indium aluminum nitride (InAl7N8) in Cm, Bi_In, ordered phase of the alloy; DD-RSH-CAM (remark: spin-orbit coupling matters here, and is left out; a charge may not be stable); acceptor ionization energy (0/−1): 5.14 eV; (0/−1) level's depth below the conduction band minimum: 0.08 eV
β-Ga2O3 (C2/m) with Ti on 8.33% of the Ga sites (3.2×10²¹ cm⁻³), periodic array of neutral dopants, site beside 6 O, at the undoped r2SCAN lattice, no spin-orbit coupling; DFT (r2SCAN) (remark: the same calculation in HSE06 missed its lab check; dopant states pin the Fermi level, so the carrier count is an estimate); calculated E_g(doped) − E_g(undoped), taken between host-like band edges: 0.266 eV
bare Ru(0001), ordered monolayer of the carboxylic acid C9H18O2 (R-COOH → RCOO* + ½ H2, R = octyl), 5.29 molecules per nm², 1 per cell; rev-vdW-DF2 (remark: this kind of calculation missed its lab check); height of the monolayer's topmost atom above that of the uncoated surface, excluding hydrogen atoms: 12.2 angstrom
tungsten silicide (WSi2) in I4/mmm, freestanding nanowire (growth direction [001], diameter 1.03 nm), 48 atoms per unit cell, composition W16Si32, T = 300 K, transport along the wire axis; PBEsol + non-self-consistent spin-orbit coupling on rescaled r2SCAN geometries (remark: not checked against measurements); ballistic conductance: 6.09 G₀; ballistic conductance per unit cross-sectional area: 0.573 ×10¹⁵ S/m²; ballistic G/A as a fraction of the bulk value: 3.88; CRTA conductivity divided by the bulk value at identical τ: 1.97
reaction step from IrF6* and Si(CH3)3* to IrF5* and SiF(CH3)3* on the Ir(111) facet; optB88-vdW//rev-vdW-DF2 (remark: this method puts whole depositions too far uphill); reaction energy with each species adsorbed separately: -1.35 eV
antipolar Hf0.5Zr0.5O2 (orthorhombic, Pbca, No. 61) with cation-site occupancies of 3.12% Gd and 3.12% Ga and a compensating O-site vacancy fraction of 1.56%, fully relaxed, single Hf15Zr15GdGaO63 SQS; HSE06 on r2SCAN+rVV10 geometries (remark: not checked against measurements); energy relative to the polar o-phase (Pca2_1): -8.8 meV per formula unit
gas-phase dissociation SiH2Et⁺ → SiH2⁺ + C2H5; ωB97M-V//ωB97X-D3(BJ) (remark: not checked against measurements); energy change on dissociation at 0 K: 4.60 eV
Zr(NMe2)4 adsorbed on amorphous InGaZnO4 with 6.9 OH per nm², adsorbed without dissociation, 0.86/nm²; HSE06-D3//r2SCAN+rVV10 (remark: not checked against measurements; one small patch, and a learned potential made the glass; the surface is metastable, as it has a lower form; at best metastable, as a reacted form is lower in r2SCAN+rVV10); adsorption energy E_ads (negative = exothermic): -2.69 eV
dimerized (100) face of Si0.5Ge0.5 (2×1 reconstruction, every dimer atom singly H-terminated), reaction Ge-H* + Si2H6 → Ge-SiH3* + SiH4, 1.22 nm² of surface per supercell; r2SCAN+rVV10 (remark: this method missed its lab check on barriers; one random arrangement of the alloy); reaction barrier from the adsorbed state: 2.10 eV; saddle-point energy relative to the isolated reactants: 1.74 eV
SiH2CH3 on the Si-terminated (110) surface of Mo3Si; rev-vdW-DF2; nearest-neighbor distance from adsorbate Si to surface Si: 2.42 angstrom; d(Si_ads–Mo_surf), shortest: 2.50 angstrom; d(H_ads–Mo_surf), shortest: 1.79 angstrom; d(C–H) in the adsorbate: 1.10 angstrom; d(C–Si) in the adsorbate: 1.87 angstrom; maximum Si-H bond length within the adsorbate: 1.77 angstrom
the gas-phase dissociation SbHBr → SbH + Br; r2SCAN-D4//ωB97X-D3(BJ) (remark: not checked against measurements); bond cleavage energy at 0 K: 2.70 eV
surface reaction CH2C(O)CHC(CH2)O* + O* ⟶ CH2C(O)CHC(CH)O* + OH* on the Co(0001) slab; r2SCAN+rVV10//rev-vdW-DF2 (remark: the same calculation in rev-vdW-DF2 missed its lab check; its magnetic state may differ from rev-vdW-DF2's); E_TS − E_IS, with the reactants adsorbed separately as the initial state: 1.63 eV
methylated amorphous SiO2 (a model of SiOCH), with 2.8 Si-CH3 and 1.4 OH per nm², reaction [C4H6O2]H* + RuO4 → [C4H6O2]ORuO2(OH)* at a full inhibitor layer of butanoic acid (bound by nPrCOOH + OH* → C4H7O2* + H2O; 0.7 per nm²), 1.45 nm² cell; r2SCAN+rVV10 (remark: one patch of a glass that a learned potential made; the slab may have a lower form); r‡(H–O) for the reacting atoms: 1.12 angstrom; r‡(C–O) for the reacting atoms: 2.47 angstrom; r‡(C–H) for the reacting atoms: 1.48 angstrom
SiO2/strained-Si0.75Ge0.25(110) (in-plane lattice constant of Si), Si atom (bonded to 1 H at 1.48 Å and 3 Si at 2.34 to 2.35 Å; 0.7 Å into the Si0.75Ge0.25 from the interface) in a stack; HSE06 ΔSCF (remark: atoms' shifts narrowly missed their lab check; one small model of the interface; the frozen core made Si's shifts 12% too large in test molecules); Si 2p BE shift (reference: mean peak position inside the Si0.75Ge0.25): -0.18 eV
molybdenum silicide (MoSi2) in I4/mmm, free-standing (101) slab, 0.59 nm thick,, conduction along [010] at 300 K, partitioned by atomic-sphere projection weights, slab of 6 atomic layers cleaved to leave Si 0.99 Å above the underlying Mo plane on each face, ordered array of 7.4 H adatoms per nm² on the upper face; DFT (r2SCAN); relative contribution of adsorbed hydrogen to the ballistic conductance: 0.2 %; proportion of the total ballistic conductance G_bal in atomic plane 1 from the top (a plane of silicon): 2.0 %; proportion of the total ballistic conductance G_bal in atomic plane 2 from the top (a plane of molybdenum): 31.7 %; proportion of the total ballistic conductance G_bal in atomic plane 3 from the top (a plane of silicon): 2.5 %; proportion of the total ballistic conductance G_bal in atomic plane 4 from the top (a plane of silicon): 2.7 %; proportion of the total ballistic conductance G_bal in atomic plane 5 from the top (a plane of molybdenum): 50.7 %
free pair of neutral lithium and sulfur atoms, lowest state found, a positive value means S is the positive end of the dipole; scalar-relativistic r2SCAN; dipole moment with the atoms 1.2 Å apart: -3.22 D; dipole moment with the atoms 1.3 Å apart: -3.44 D; dipole moment with the atoms 1.4 Å apart: -3.73 D; dipole moment with the atoms 1.5 Å apart: -4.07 D; dipole moment with the atoms 1.6 Å apart: -4.45 D
8-layer 3R-WSe2 (AbA BcB CaC AbA BcB CaC AbA BcB), stacking sequence read from the bottom up, capital letters denote anions; r2SCAN+rVV10 (remark: not checked against measurements); average electrostatic potential at the atoms of layer 5 relative to those of layer 4 (layers numbered from the bottom): -49.1 mV; 2D electron density gained by layer 5 from layer 4 beneath it: 1.45 ×10¹² cm⁻²; average electrostatic potential at the atoms of layer 6 relative to those of layer 5 (layers numbered from the bottom): -49.1 mV; 2D electron density gained by layer 6 from layer 5 beneath it: 1.45 ×10¹² cm⁻²; average electrostatic potential at the atoms of layer 7 relative to those of layer 6 (layers numbered from the bottom): -49.1 mV; 2D electron density gained by layer 7 from layer 6 beneath it: 1.44 ×10¹² cm⁻²
intermetallic Al3Sc in Pm-3m, substitutional Si on the Al sublattice at an anti-phase boundary on (111), R = 1/2[1-10]; RPBE on rescaled r2SCAN geometries (VASP) (remark: not checked against measurements); segregation energy at the site closest to the fault plane (negative = bound): -0.127 eV
a single Fe adatom on Ag(111); r2SCAN+rVV10 (remark: this method missed its lab check on barriers); activation energy for adatom hopping along the easiest direction: 0.085 eV
rock-salt AlN co-doped with 16.7 at.% Ca and 16.7 at.% Ti (cation basis), fully relaxed, single Al32Ca8Ti8N48 SQS; r2SCAN+rVV10 (remark: this method missed its lab check); energy difference from the wurtzite phase, E − E_wurtzite: 239.5 meV per formula unit
cubic zinc-blende Al0.75Sc0.25N with 4.17% of the cations substituted by Ca and 4.17% by Zr, fully relaxed, single Al32Sc12Zr2Ca2N48 SQS; DFT (PBEsol) (remark: not checked against measurements); energy difference from the wurtzite phase, E − E_wurtzite: 118.3 meV per formula unit
Al_Zr in the TiN(001)/m-ZrO2(010)/TiN(001) stack, in the m-ZrO2 dielectric, 10.7 Å from the terminating plane of the electrode at interface 2, first shell of 7 O, density per area 9.2×10¹³ cm⁻²; LAK (remark: one site in one model; includes a wider rearrangement of the stack; not checked against measurements); formation enthalpy at the electrode's Fermi energy, relative to fcc Al and hcp Zr metals: 1.34 eV
free pair of neutral sulfur and bromine atoms, lowest-energy electronic solution found, head-on encounter, energy as E_CM; scalar-relativistic LDA (remark: not checked against measurements); minimum approach distance at an energy of 1000 eV: 0.518 angstrom; minimum approach distance at an energy of 3000 eV: 0.3425 angstrom
LiAg2Al in Fm-3m, (001) top surface, current along [110], single crystal with fully diffuse surfaces; r2SCAN + a Boltzmann size-effect model (remark: not checked against measurements; its bulk resistivity comes from a calculation that missed its lab check); ρ(295 K) of a square wire, w = h = 5 nm: 23.1 uOhm cm; ρ(295 K) of a square wire, w = h = 10 nm: 13.8 uOhm cm; ρ(295 K) of a square wire, w = h = 20 nm: 9.09 uOhm cm
gas-phase addition of BCl3 to MoO2Cl2 to form MoO(BCl2O)Cl3; ωB97X-D3(BJ); atomic charge of Mo in the first reactant from Hirshfeld population analysis: 0.89 e; B–Cl interatomic distance for the bond undergoing reaction in the second reactant: 1.74 angstrom; second-reactant Mayer bond order for the B–Cl bond that undergoes reaction: 1.33; Hirshfeld charge at the B center of the second reactant: 0.16 e
Al(CH3)Cl on Al/Ni-terminated NiAl(110); RPBE//rev-vdW-DF2 (remark: the same calculation in rev-vdW-DF2 missed its lab check); formation energy ΔE_f with respect to solid aluminum and gaseous CH4, HCl and H2: -1.10 eV
anatase TiO2, Cu_Ti, charge -2, spin 1/2, about C2v symmetry, nucleus: O with 2 Ti at 1.85 to 1.92 Å and 1 Cu at 1.98 Å, 1.98 Å from the atom with the most spin, mean of 2 alike; r2SCAN on HSE06 geometries; quadrupolar coupling constant χ of oxygen-17: -1.92 MHz; net unpaired spin inside the atomic Voronoi polyhedron: 0.048 electrons
HCOOH adsorption complex on OH-covered amorphous HfO2, with 6.7 OH groups/nm², coverage 0.84 per nm², reacted: split into CHO2 (on Hf) and H (on O), 1 O-H bond opened; rev-vdW-DF2//r2SCAN+rVV10 (remark: not checked against measurements; one small patch, and a learned potential made the glass; other products may be lower); reactive adsorption energy E_ads vs. gas-phase adsorbate (more negative = stronger binding): -1.08 eV
the gas-phase dissociative ionization e⁻ + InH(NH2) → InH⁺ + NH2 + 2 e⁻; r2SCAN-D4//ωB97X-D3(BJ) (remark: not checked against measurements); 0 K thermochemical limit for the reaction: 9.58 eV
W (110), bare, reaction [C5H7O2]* + MoCp2H2 → H* + [C5H7O2]MoH(C5H5)2* (MoCp2H2 = bis(cyclopentadienyl)dihydridomolybdenum) at a full inhibitor layer of acetylacetone (enol) (bound by Hacac → C5H7O2* + ½ H2; 2.7 per nm²), 1.48 nm² supercell, gas pressure 10 Pa; transition-state theory on optB88-vdW//r2SCAN+rVV10 (remark: not checked against measurements; from a constrained structure, not a true saddle; the final products' energy is unknown; with estimated vibrations); common logarithm of the net per-site reaction rate in s⁻¹ at 150 °C, competition from other reactions ignored: -58.4; common logarithm of the net per-site reaction rate in s⁻¹ at 250 °C, competition from other reactions ignored: -47.5; common logarithm of the net per-site reaction rate in s⁻¹ at 350 °C, competition from other reactions ignored: -40.0
Ti(CH2)(CH3)(ads) → Ti(CH3)(ads) + CH2(ads) on Al3Ti(110) with Al termination; r2SCAN+rVV10//rev-vdW-DF2 (remark: the same calculation in rev-vdW-DF2 missed its lab check; may include the slab's own magnetism; the saddle has no imaginary mode on a rigid slab); E_TS − E_IS, with the adsorbed reactant as initial state: 1.18 eV
wurtzite AlN with Ca on 16.7% of the cation sites and Ti on 16.7% of the cation sites, (0001) film at 0% biaxial strain, one quasi-random Al32Ca8Ti8N48 cell; r2SCAN+rVV10; crystal density: 3.323 g/cm^3; effective polar-mode frequency perpendicular to the c-axis: 579 cm⁻¹; effective IR-active phonon frequency for E ∥ c: 497 cm⁻¹